Relaxed structures from a DFT study of amorphous Ti48B12N40; melt-quenched

They can include metastable forms, forms that only their symmetry keeps from distorting, and reference structures, such as a clean host or a free molecule. Many lattices were held, and may come from another functional. Learned potentials proposed many of the starting structures, and made any amorphous part.

A cell of the glass (17 B, 56 N and 67 Ti atoms), relaxed in PBEsol with its volume free:
140
Lattice="11.4281 0 0 0 11.4281 0 0 0 11.4281" pbc="T T T"
Ti 1.812 5.995 0.009
N 4.893 9.484 0.031
N 7.996 2.214 0.1
N 5.251 4.601 0.101
N 2.195 10.525 0.21
Ti 9.744 0.978 0.325
Ti 0.653 3.121 0.309
N 8.131 4.953 0.266
Ti 5.836 2.769 0.436
Ti 4.969 0.077 0.479
B 7.115 10.897 0.633
N 2.413 4.285 0.927
Ti 1.596 8.494 0.935
B 6.456 7.649 0.955
B 6.077 9.581 1.021
N 10.796 4.291 1.086
N 11.354 9.419 1.195
Ti 8.863 3.6 1.421
B 10.352 10.447 1.405
N 5.193 6.963 1.512
Ti 8.255 9.178 1.49
Ti 3.131 2.642 1.63
Ti 6.489 5.305 1.555
N 1.552 1.604 1.667
N 7.658 7.218 1.728
Ti 4.231 8.66 1.697
N 1.432 6.646 1.941
Ti 7.527 1.296 2.023
Ti 1.392 11.007 2.071
N 9.521 1.852 2.238
N 6.724 3.292 2.207
N 2.487 9.207 2.443
Ti 11.084 5.554 2.558
Ti 2.354 5.046 2.92
Ti 5.896 10.673 2.972
N 9.269 4.743 3.217
Ti 6.265 7.661 3.248
Ti 10.849 8.873 3.2
Ti 9.746 0.158 3.3
Ti 5.174 2.296 3.328
Ti 8.764 6.67 3.255
N 3.365 3.266 3.497
N 7.741 11.391 3.555
Ti 1.943 7.57 3.657
N 4.92 9.014 3.688
Ti 1.333 2.011 3.817
Ti 10.127 2.961 3.819
N 6.56 5.739 3.759
Ti 7.491 4.033 3.909
N 2.047 0.211 3.982
Ti 3.185 10.038 4.05
N 4.826 0.435 4.094
B 0.496 4.41 4.25
N 3.47 6.304 4.252
N 10.656 6.911 4.32
N 7.933 8.064 4.464
N 1.079 9.113 4.504
N 10.941 1.288 4.623
N 10.031 9.964 4.583
B 0.44 6.087 4.7
Ti 8.038 9.957 4.894
B 3.374 3.117 4.989
N 6.083 3.105 4.963
Ti 0.395 10.934 5.015
Ti 6.554 0.976 5.083
Ti 4.981 5.03 5.056
Ti 4.298 7.942 5.34
N 8.915 3.244 5.382
Ti 3.477 0.78 5.491
N 2.209 2.406 5.622
Ti 9.815 5.226 5.581
Ti 7.017 6.66 5.663
B 4.896 2.735 5.793
Ti 2.408 5.882 5.93
Ti 9.773 8.164 5.882
N 3.503 10.118 6.102
N 6.594 10.778 6.069
Ti 9.731 1.65 6.279
Ti 0.603 3.626 6.344
Ti 1.605 8.813 6.38
Ti 7.351 3.331 6.631
N 5.853 8.16 6.641
N 6.034 5.234 6.835
N 8.638 6.806 6.917
N 8.882 9.663 6.893
N 0.861 10.724 6.899
N 3.046 7.479 6.977
Ti 5.186 10.015 7.092
B 5.172 1.891 7.227
N 2.06 4.496 7.321
N 10.907 5.08 7.345
N 11.276 8.146 7.331
N 11.073 2.327 7.396
Ti 2.947 2.648 7.515
Ti 7.895 11.269 7.518
Ti 7.469 8.435 7.78
Ti 10.635 10.149 7.818
Ti 4.809 6.789 7.907
Ti 2.543 10.978 7.982
B 3.23 4.746 8.15
Ti 7.447 5.748 8.166
B 2.908 8.248 8.244
B 8.287 1.962 8.277
Ti 5.269 3.967 8.274
Ti 10.164 6.587 8.255
B 6.513 2.005 8.355
Ti 9.893 3.7 8.389
N 4.385 10.738 8.805
B 9.356 0.744 8.933
N 6.966 10.2 8.92
N 2.387 1.379 8.96
Ti 1.007 4.996 8.977
Ti 0.436 1.805 9.122
Ti 0.832 8.152 9.122
N 6.486 7.182 9.285
Ti 4.471 1.324 9.413
N 8.912 5.304 9.364
B 5.709 10.91 9.356
B 3.355 5.665 9.493
N 6.045 2.615 9.702
B 3.078 7.309 9.657
N 10.714 9.351 9.669
N 11.261 3.623 9.845
Ti 7.717 3.702 10.091
N 0.079 6.524 10.083
Ti 8.969 10.219 10.119
Ti 7.272 0.899 10.238
Ti 3.31 9.603 10.275
Ti 6.576 8.95 10.449
Ti 3.536 3.875 10.714
Ti 10.249 5.11 10.838
Ti 7.925 6.628 10.765
Ti 4.998 6.443 10.885
Ti 0.248 10.586 10.873
N 0.147 1.203 10.997
N 8.529 8.532 11.019
Ti 2.222 0.975 11.066
N 2.928 7.679 11.094
Ti 10.449 8.026 11.176
N 4.002 1.91 11.36

A cell of the glass (17 B, 56 N and 67 Ti atoms), relaxed in PBEsol with its volume free:
140
Lattice="11.4344 0 0 0 11.4344 0 0 0 11.4344" pbc="T T T"
Ti 1.783 5.993 0.006
N 7.991 2.223 0.107
N 5.338 4.56 0.069
N 4.859 9.416 0.081
N 2.164 10.521 0.194
Ti 9.748 1.005 0.329
Ti 0.667 3.125 0.312
N 8.178 4.981 0.297
Ti 4.957 0.036 0.457
Ti 5.84 2.73 0.462
B 7.088 10.896 0.62
N 2.45 4.28 0.916
Ti 1.571 8.518 0.919
B 6.456 7.659 0.952
B 6.068 9.567 1.039
N 10.833 4.306 1.112
N 11.338 9.435 1.218
Ti 8.89 3.603 1.436
B 10.355 10.485 1.438
Ti 6.517 5.303 1.549
N 5.186 6.956 1.458
Ti 8.252 9.217 1.517
Ti 3.14 2.616 1.629
N 1.549 1.598 1.669
N 7.663 7.236 1.731
Ti 4.233 8.651 1.777
N 1.465 6.652 1.914
Ti 7.546 1.295 2.028
Ti 1.391 11.019 2.082
N 6.751 3.296 2.216
N 9.536 1.87 2.261
N 2.48 9.224 2.434
Ti 11.115 5.574 2.575
Ti 2.394 5.043 2.881
Ti 5.895 10.694 2.976
N 9.3 4.756 3.236
Ti 6.291 7.676 3.246
Ti 10.849 8.9 3.225
Ti 9.762 0.182 3.321
Ti 5.183 2.323 3.333
Ti 8.772 6.674 3.254
N 3.343 3.234 3.496
N 7.756 11.366 3.525
Ti 1.946 7.577 3.633
N 4.931 9.038 3.702
Ti 1.353 2.006 3.821
Ti 10.154 2.984 3.843
N 6.585 5.757 3.756
Ti 7.511 4.048 3.914
N 2.058 0.212 3.995
N 4.853 0.466 4.094
Ti 3.154 10.024 4.074
N 3.476 6.3 4.213
B 0.537 4.49 4.331
N 10.633 6.96 4.322
N 7.942 8.076 4.475
N 1.087 9.126 4.502
N 10.047 9.994 4.613
N 10.968 1.315 4.66
B 0.411 6.177 4.718
Ti 8.057 9.969 4.897
B 3.376 3.128 4.994
N 6.096 3.12 4.967
Ti 0.403 10.947 5.035
Ti 6.594 1 5.066
Ti 4.996 5.033 5.061
Ti 4.305 7.91 5.303
N 8.914 3.261 5.391
Ti 3.501 0.785 5.49
N 2.217 2.4 5.636
Ti 9.85 5.231 5.592
Ti 7.026 6.671 5.668
B 4.905 2.741 5.791
Ti 2.373 5.817 5.854
Ti 9.775 8.169 5.909
N 3.501 10.151 6.108
N 6.624 10.81 6.061
Ti 9.704 1.66 6.282
Ti 0.597 3.566 6.38
Ti 1.541 8.77 6.398
Ti 7.34 3.361 6.639
N 5.857 8.183 6.63
N 6.041 5.24 6.847
N 8.645 6.812 6.941
N 3.068 7.451 6.861
N 8.892 9.672 6.911
N 0.851 10.7 6.915
Ti 5.199 10.042 7.043
B 5.164 1.897 7.23
N 2.053 4.496 7.318
N 11.031 2.298 7.436
N 10.911 5.064 7.374
N 11.271 8.144 7.359
Ti 2.938 2.637 7.532
Ti 7.904 11.277 7.525
Ti 7.465 8.446 7.793
Ti 10.649 10.122 7.847
Ti 4.813 6.781 7.877
Ti 2.536 10.961 7.971
B 3.227 4.739 8.125
B 2.83 8.112 8.141
Ti 7.449 5.763 8.189
B 8.264 1.974 8.279
Ti 5.253 3.99 8.299
Ti 10.185 6.594 8.279
B 6.498 2.016 8.357
Ti 9.876 3.697 8.421
N 4.385 10.691 8.772
N 6.98 10.211 8.93
B 9.333 0.767 8.953
N 2.386 1.333 8.953
Ti 1.003 4.975 8.982
Ti 0.449 1.824 9.135
Ti 0.898 8.148 9.234
N 6.5 7.227 9.275
Ti 4.467 1.295 9.403
N 8.912 5.308 9.386
B 5.689 10.876 9.376
B 3.467 5.627 9.48
B 3.095 7.271 9.563
N 6.028 2.606 9.706
N 10.722 9.354 9.7
N 11.244 3.62 9.869
Ti 7.67 3.748 10.14
N 0.069 6.508 10.088
Ti 8.974 10.245 10.137
Ti 7.265 0.906 10.237
Ti 3.334 9.624 10.285
Ti 6.575 8.988 10.472
Ti 3.564 3.856 10.722
Ti 5.157 6.375 10.791
Ti 7.95 6.65 10.791
N 2.595 7.786 10.841
Ti 10.257 5.11 10.864
Ti 0.219 10.614 10.907
N 0.15 1.215 11.007
N 8.531 8.568 11.047
Ti 2.227 0.966 11.06
Ti 10.439 8.03 11.202
N 4.009 1.887 11.365

A cell of the glass (17 B, 56 N and 67 Ti atoms), relaxed in PBEsol with its volume free:
140
Lattice="11.3927 0 0 0 11.3927 0 0 0 11.3927" pbc="T T T"
Ti 7.539 2.39 0.136
N 6.181 0.813 0.41
N 10.378 0.637 0.495
Ti 9.817 4.69 0.475
N 7.611 4.319 0.606
Ti 9.791 9.999 0.558
N 3.201 0.702 0.672
B 3.276 3.669 0.846
Ti 6.838 6.115 0.938
N 0.019 5.978 1.01
Ti 7.215 10.676 1.028
Ti 1.183 11.361 1.281
Ti 3.372 6.02 1.422
N 2.242 9.381 1.387
Ti 4.151 10.319 1.397
Ti 5.372 4.008 1.457
Ti 0.865 7.809 1.518
N 10.194 8.233 1.461
Ti 10.373 2.19 1.695
Ti 0.994 4.25 1.686
N 6.018 9.287 1.704
N 1.149 2.027 1.795
N 8.269 1.969 2.001
B 3.078 8.288 2.011
N 5.281 6.011 2.121
Ti 3.42 1.743 2.321
Ti 7.992 8.196 2.308
N 8.646 10.197 2.287
N 8.262 6.179 2.363
Ti 6.325 1.446 2.495
B 3.224 4.028 2.467
N 10.165 4.166 2.5
Ti 8.034 4.005 2.564
Ti 10.33 6.33 2.762
N 0.217 10.628 2.812
N 4.796 0.212 2.9
Ti 5.067 7.826 2.9
Ti 8.811 0.489 3.284
Ti 10.285 9.22 3.282
B 5.594 3.276 3.51
Ti 1.728 9.607 3.453
N 0.564 7.882 3.569
N 10.498 1.636 3.664
B 2.317 4.72 3.664
Ti 6.341 10.288 3.674
Ti 1.044 2.541 3.767
Ti 4.57 5.26 3.856
N 6.931 8.244 3.995
Ti 2.328 6.98 4.075
N 9.495 7.581 4.159
N 2.771 1.703 4.26
N 7.166 0.63 4.415
Ti 7.963 6.282 4.402
Ti 9.879 3.471 4.49
Ti 3.942 0.073 4.63
N 7.969 4.233 4.584
Ti 11.18 0.065 4.67
N 9.478 10.416 4.707
N 4.256 7.1 4.794
N 5.287 3.701 4.886
B 1.812 0.856 4.977
N 5.058 9.962 5.072
N 1.936 10.796 5.073
Ti 6.937 2.475 5.264
N 0.274 3.098 5.539
Ti 11.255 7.466 5.542
Ti 8.579 8.754 5.499
Ti 5.754 8.125 5.636
Ti 3.579 2.948 5.673
Ti 1.144 4.876 5.674
N 8.811 2.364 6.049
N 1.655 6.844 6.027
Ti 8.593 0.095 6.138
B 0.803 1.774 6.145
B 10.293 5.412 6.087
N 4.625 1.186 6.245
Ti 5.799 4.879 6.461
B 7.338 6.693 6.514
Ti 3.472 6.459 6.611
B 9.179 6.604 6.622
Ti 8.319 4.453 6.659
Ti 5.719 10.916 6.668
N 2.731 4.464 6.798
B 10.933 0.603 6.893
Ti 1.148 10.298 6.893
Ti 10.437 2.955 7.056
N 1.844 1.979 7.24
N 9.036 9.791 7.223
N 6.686 3.306 7.259
N 0.374 8.703 7.54
N 5.562 8.981 7.49
N 7.289 0.076 7.834
Ti 3.406 0.846 7.8
B 3.815 4.306 7.799
N 10.123 1.207 8.003
Ti 8 2.041 7.994
B 8.128 6.775 7.988
Ti 9.949 8.323 7.989
N 4.742 5.428 8.106
Ti 7.329 9.362 8.23
Ti 1.387 7.257 8.321
N 3.31 7.618 8.267
Ti 5.762 7.073 8.367
Ti 1.692 3.685 8.493
N 2.23 10.705 8.46
Ti 5.281 2.712 8.574
N 9.115 3.757 8.571
Ti 3.98 9.368 8.585
Ti 10.201 5.467 8.681
Ti 0.742 0.953 8.798
N 0.837 5.457 8.843
Ti 9.28 11.05 8.939
N 3.505 3.504 9.069
N 4.599 0.971 9.387
Ti 0.488 9.637 9.72
Ti 6.546 0.228 9.807
N 0.476 2.714 9.812
N 8.23 1.292 9.943
Ti 9.867 2.367 9.941
Ti 7.615 4.692 9.942
Ti 8.027 7.408 10.027
B 9.502 9.098 9.988
Ti 4.639 5.064 10.192
Ti 3.071 11.218 10.303
N 5.929 3.419 10.393
N 6.204 6.477 10.374
N 9.181 5.922 10.501
N 0.985 7.799 10.52
B 7.894 9.737 10.488
N 1.113 0.177 10.644
B 11.016 0.1 10.706
N 4.245 9.657 10.653
Ti 1.327 5.729 10.797
B 0.093 3.625 10.89
N 3.258 6.238 10.892
Ti 10.473 7.372 11.048
Ti 2.865 8.146 11.006
Ti 5.895 8.615 11.084
Ti 4.672 1.964 11.162
Ti 1.8 2.206 11.304

A cell of the glass (17 B, 56 N and 67 Ti atoms), relaxed in PBEsol with its volume free:
140
Lattice="11.4015 0 0 0 11.4015 0 0 0 11.4015" pbc="T T T"
Ti 1.008 5.707 0.098
N 6.966 6.114 0.097
Ti 4.558 1.821 0.398
N 1.909 3.785 0.373
N 10.315 10.081 0.394
Ti 7.466 1.549 0.609
Ti 8.823 5.37 0.609
Ti 5.461 10.178 0.736
B 3.642 8.746 0.788
N 8.214 3.442 0.965
N 0.559 7.709 0.97
Ti 10.728 0.677 1.13
Ti 2.009 1.829 1.417
N 1.276 11.233 1.427
Ti 0.206 3.775 1.632
Ti 5.467 6.996 1.619
N 6.891 8.762 1.6
Ti 3.348 4.501 1.822
N 8.813 0.763 1.856
Ti 8.567 10.143 1.901
N 6.084 1.734 2.036
N 5.37 4.942 2.012
Ti 0.13 9.506 2.011
N 1.204 5.441 2.14
Ti 2.296 7.256 2.142
N 3.581 2.561 2.212
N 4.066 8.377 2.188
Ti 6.718 3.601 2.288
Ti 2.855 10.183 2.273
N 9.193 5.961 2.409
Ti 10.984 6.853 2.481
Ti 9.39 2.667 2.624
N 9.833 8.655 2.695
B 0.938 0.29 2.875
B 0.201 1.866 2.851
Ti 8.169 7.61 2.957
N 4.56 10.875 2.954
Ti 4.591 1.371 3.317
Ti 5.868 9.38 3.267
Ti 7.443 1.023 3.432
N 6.053 7.278 3.623
N 7.435 10.546 3.57
B 1.855 8.903 3.735
N 3.428 5.746 3.807
N 7.342 4.375 3.972
Ti 5.491 5.429 3.998
B 1.144 10.412 4.043
Ti 1.575 5.07 4.052
B 1.109 7.474 4.184
Ti 3.91 7.733 4.182
Ti 9.011 5.331 4.258
N 9.061 1.695 4.374
B 10.651 3.759 4.403
Ti 10.648 0.377 4.473
Ti 1.75 1.953 4.589
N 5.966 2.023 4.648
Ti 10.255 8.633 4.682
Ti 3.437 10.515 4.724
N 11.08 5.029 4.94
N 8.644 7.297 4.938
B 9.504 2.712 5.297
N 3.404 0.942 5.381
N 2.424 3.658 5.447
B 5.189 9.433 5.404
N 9.516 10.359 5.377
Ti 7.517 10.334 5.454
Ti 6.756 7.666 5.552
Ti 7.09 3.408 5.702
Ti 4.345 2.693 5.799
N 0.352 1.288 5.869
B 6.357 1.255 5.85
N 5.217 4.592 5.946
Ti 1.42 8.974 5.935
Ti 3.295 5.446 6.088
Ti 0.496 6.445 6.157
B 5.409 6.035 6.292
N 10.86 8.132 6.57
N 6.049 9.402 6.563
N 9.037 2.642 6.747
Ti 10.256 4.336 6.687
Ti 1.931 0.445 6.934
Ti 9.19 6.926 6.858
Ti 4.265 8.027 6.944
Ti 4.989 11.266 6.958
N 2.173 7.544 7.211
Ti 10.25 10.083 7.164
B 5.971 2.178 7.289
Ti 7.957 0.899 7.436
Ti 1.683 3.648 7.374
N 0.847 10.232 7.424
Ti 10.865 1.687 7.598
B 6.144 6.693 7.628
N 0.4 5.132 7.715
N 7.468 7.322 7.664
N 9.03 5.218 8.019
Ti 5.251 4.387 8.07
N 3.23 4.67 8.121
N 9.701 0.237 8.243
N 3.41 0.048 8.279
N 1.346 1.942 8.338
Ti 6.562 8.974 8.419
N 6.422 11.39 8.444
Ti 8.306 3.418 8.513
Ti 0.353 8.402 8.453
Ti 2.595 9.674 8.483
Ti 1.934 6.182 8.629
N 4.474 9.094 8.553
N 10.013 8.962 8.984
Ti 3.29 1.81 9.112
Ti 7.624 5.98 9.29
N 6.758 4.136 9.443
Ti 6.18 2.004 9.513
Ti 10.537 5.378 9.46
B 8.784 9.28 9.568
Ti 4.858 10.877 9.6
N 0.434 6.909 9.86
Ti 10.753 10.847 9.92
N 8.095 1.816 10.007
N 1.14 9.787 9.975
Ti 7.539 11.099 10.037
N 4.581 3.061 10.069
Ti 4.468 8.096 10.249
Ti 0.959 2.61 10.318
Ti 3.152 4.376 10.252
N 9.145 6.669 10.424
N 6.12 9.441 10.423
N 2.943 6.432 10.463
N 10.909 1.313 10.582
B 5.783 6.556 10.804
N 2.584 1.418 10.924
Ti 9.613 2.809 10.91
Ti 10.413 8.037 10.904
Ti 1.818 8.154 10.906
N 5.92 0.533 11.075
Ti 2.36 10.887 11.143
Ti 5.755 4.417 11.237
N 10.813 4.415 11.229
Ti 7.434 8.166 11.201
B 9.01 9.867 11.16
B 4.111 6.061 11.316
